Simulation summary

DFT (r2SCAN) gives a V_O–2F complex near the interface of SiO2 on the polar Al0.25Ga0.75N faces (1.0 Å into amorphous SiO2 from interface 1 (metal-polar Al0.25Ga0.75N(0001)/SiO2)) (remark: one site in one model; not checked against measurements) a binding energy (positive if bound) relative to 2 separate atoms of interstitial F 4.1 Å into the amorphous SiO2 (Fermi level at the CBM of Al0.25Ga0.75N) of 2.50 eV.